DFT (LDA) predicts that TiZrSr2O6 (C2/m, monoclinic) has a calculated lowest direct bandgap of 2.586 eV.